We ran r2SCAN+rVV10 on ZnSr₂AsP (Cmc2₁, no. 36) and found that its electron density of states mass is 0.22 m_e, its effective density of conduction states at 300 K is 2.5e+18 per cm³, its distance to the next conduction band is 0.63 eV, its hole mass is 0.43 m_e, its hole density of states mass is 0.53 m_e and its effective density of valence states at 300 K is 9.7e+18 per cm³. When RbLiHgS2 (I-4m2) is calculated with r2SCAN+rVV10, the electron density of states mass is 0.23 m_e, the effective density of conduction states at 300 K is 2.8e+18 per cm³, the distance to the next conduction band is 2.46 eV, the hole mass is 0.82 m_e, the hole density of states mass is 1.1 m_e and the effective density of valence states at 300 K is 2.9e+19 per cm³. We ran r2SCAN+rVV10 on KNaTaCl6 (P-31c) and found that its electron density of states mass is 3.4 m_e, its effective density of conduction states at 300 K is 1.5e+20 per cm³, its distance to the next conduction band of its spin is 0.00 eV, its distance to the conduction bottom of the other spin is 0.41 eV, its hole mass is 5.9 m_e and its hole density of states mass is 3.3 m_e. We ran r2SCAN+rVV10 on C12H11ClO (Cc) and found that its electron density of states mass is 2.5 m_e, its effective density of conduction states at 300 K is 9.6e+19 per cm³, its distance to the next conduction band is 0.39 eV, its hole mass is 3.6 m_e, its hole density of states mass is 4.3 m_e and its effective density of valence states at 300 K is 2.2e+20 per cm³. We ran r2SCAN+U on Co₂Fe₃CrP₆O₂₄ (R3, no. 146) and found that its electron density of states mass is 8.1 m_e, its effective density of conduction states at 300 K is 5.8e+20 per cm³, its distance to the next conduction band of its spin is 0.01 eV, its distance to the conduction bottom of the other spin is 2.15 eV, its hole mass is 8.8 m_e and its hole density of states mass is 5.5 m_e. When VCrMg₃₀O₃₂ (P4/mmm, no. 123) is calculated with r2SCAN+U, the electron density of states mass is 7.5 m_e, the effective density of conduction states at 300 K is 5.1e+20 per cm³, the distance to the next conduction band of its spin is 0.21 eV, the distance to the conduction bottom of the other spin is 0.21 eV, the hole mass is 35 m_e and the hole density of states mass is 8.2 m_e. We ran r2SCAN+U on Ni₅CrP₆O₂₄ (R3, no. 146) and found that its electron density of states mass is 8.9 m_e, its effective density of conduction states at 300 K is 6.7e+20 per cm³, its distance to the next conduction band of its spin is 0.01 eV, its hole mass is 38 m_e, its hole density of states mass is 14 m_e and its effective density of valence states at 300 K is 1.2e+21 per cm³. We ran r2SCAN+rVV10 on HgLi₂Br₄ (I4̄, no. 82) and found that its electron density of states mass is 0.48 m_e, its effective density of conduction states at 300 K is 8.4e+18 per cm³, its distance to the next conduction band is 2.95 eV, its hole mass is 1.7 m_e, its hole density of states mass is 3.7 m_e and its effective density of valence states at 300 K is 1.8e+20 per cm³. We ran r2SCAN+rVV10 on C14H32B2MnO18 (P-1) and found that its electron density of states mass is 6.1 m_e, its effective density of conduction states at 300 K is 3.8e+20 per cm³, its distance to the next conduction band of its spin is 0.08 eV, its distance to the conduction bottom of the other spin is 0.00 eV, its hole density of states mass is 11 m_e and its effective density of valence states at 300 K is 8.8e+20 per cm³. We ran r2SCAN meta-GGA on V₃LaSr₃O₁₂ (Cm, no. 8) and found that its electron density of states mass is 5.1 m_e, its effective density of conduction states at 300 K is 2.9e+20 per cm³, its distance to the next conduction band is 0.03 eV, its hole mass is 7.4 m_e, its hole density of states mass is 7.6 m_e and its effective density of valence states at 300 K is 5.3e+20 per cm³. We ran r2SCAN+rVV10 on C₁₄H₁₅N₃ (P1̄, no. 2) and found that its electron density of states mass is 5.9 m_e, its effective density of conduction states at 300 K is 3.6e+20 per cm³, its distance to the next conduction band is 0.19 eV, its hole mass is 4.3 m_e, its hole density of states mass is 5.6 m_e and its effective density of valence states at 300 K is 3.3e+20 per cm³. When Be2Am2GeO7 (P-421m) is calculated with r2SCAN meta-GGA, the electron density of states mass is 9.3 m_e, the effective density of conduction states at 300 K is 7.2e+20 per cm³, the distance to the next conduction band of its spin is 0.00 eV, the distance to the conduction bottom of the other spin is 2.29 eV, the hole mass is 25 m_e and the hole density of states mass is 18 m_e. We ran r2SCAN+rVV10 on potassium calcium iodide (KCaI₃) (Cmcm, no. 63) and found that its electron density of states mass is 0.80 m_e, its effective density of conduction states at 300 K is 1.8e+19 per cm³, its distance to the next conduction band is 0.11 eV, its hole mass is 1.7 m_e, its hole density of states mass is 1.7 m_e and its effective density of valence states at 300 K is 5.4e+19 per cm³. When MgScON (P4/mmm) is calculated with r2SCAN meta-GGA, the electron density of states mass is 0.59 m_e, the effective density of conduction states at 300 K is 1.1e+19 per cm³, the distance to the next conduction band is 2.34 eV, the hole mass is 0.38 m_e, the hole density of states mass is 1.1 m_e and the effective density of valence states at 300 K is 2.9e+19 per cm³. We ran r2SCAN+rVV10 on C₈H₂Mn₂O₆ (R3̄, no. 148) and found that its electron density of states mass is 7.1 m_e, its effective density of conduction states at 300 K is 4.8e+20 per cm³, its distance to the next conduction band of its spin is 0.00 eV, its hole density of states mass is 11 m_e, its effective density of valence states at 300 K is 8.6e+20 per cm³ and its distance to the next valence band of its spin is 0.00 eV. When Mn3TeO8 (P1) is calculated with r2SCAN+U, the electron density of states mass is 4.1 m_e, the effective density of conduction states at 300 K is 2.1e+20 per cm³, the distance to the next conduction band of its spin is 0.29 eV, the hole mass is 2.5 m_e, the hole density of states mass is 3.9 m_e and the effective density of valence states at 300 K is 2e+20 per cm³. When CdK₂Cs₂Sb₂ (R3̄m, no. 166) is calculated with r2SCAN+rVV10, the electron density of states mass is 0.28 m_e, the effective density of conduction states at 300 K is 3.8e+18 per cm³, the distance to the next conduction band is 1.30 eV, the hole mass is 1.6 m_e, the hole density of states mass is 3.7 m_e and the effective density of valence states at 300 K is 1.8e+20 per cm³. When MoZnMg₂N₄ (I4̄2m, no. 121) is calculated with r2SCAN meta-GGA, the electron density of states mass is 0.75 m_e, the effective density of conduction states at 300 K is 1.6e+19 per cm³, the distance to the next conduction band is 1.16 eV, the hole mass is 1.3 m_e, the hole density of states mass is 3.4 m_e and the effective density of valence states at 300 K is 1.5e+20 per cm³. When CuErBaSe₃ (Cmcm, no. 63) is calculated with r2SCAN+rVV10, the electron density of states mass is 0.61 m_e, the effective density of conduction states at 300 K is 1.2e+19 per cm³, the distance to the next conduction band is 0.50 eV, the hole mass is 0.70 m_e, the hole density of states mass is 0.77 m_e and the effective density of valence states at 300 K is 1.7e+19 per cm³. We ran r2SCAN meta-GGA on RbK(OH)Cl (P21/m) and found that its electron density of states mass is 0.45 m_e, its effective density of conduction states at 300 K is 7.6e+18 per cm³, its distance to the next conduction band is 1.58 eV, its hole mass is 25 m_e, its hole density of states mass is 31 m_e and its effective density of valence states at 300 K is 4.4e+21 per cm³. We ran r2SCAN+rVV10 on Pb₃Te₂Cl₂ (C2/m, no. 12) and found that its electron density of states mass is 0.34 m_e, its effective density of conduction states at 300 K is 5e+18 per cm³, its distance to the next conduction band is 0.43 eV, its hole mass is 0.39 m_e, its hole density of states mass is 0.83 m_e and its effective density of valence states at 300 K is 1.9e+19 per cm³. We ran r2SCAN meta-GGA on PtGaF6 (P-1) and found that its electron density of states mass is 8.2 m_e, its effective density of conduction states at 300 K is 5.9e+20 per cm³, its distance to the next conduction band of its spin is 0.09 eV, its hole mass is 20 m_e, its hole density of states mass is 17 m_e and its effective density of valence states at 300 K is 1.7e+21 per cm³. When PuNpLi₂S₄ (P2/m, no. 10) is calculated with r2SCAN meta-GGA, the electron density of states mass is 8.8 m_e, the effective density of conduction states at 300 K is 6.6e+20 per cm³, the distance to the next conduction band of its spin is 0.02 eV, the distance to the conduction bottom of the other spin is 0.83 eV, the hole mass is 0.87 m_e and the hole density of states mass is 1.3 m_e. When NpScO₃ (Pnma, no. 62) is calculated with r2SCAN meta-GGA, the electron density of states mass is 8.9 m_e, the effective density of conduction states at 300 K is 6.6e+20 per cm³, the distance to the next conduction band of its spin is 0.00 eV, the hole mass is 29 m_e, the hole density of states mass is 23 m_e and the effective density of valence states at 300 K is 2.8e+21 per cm³.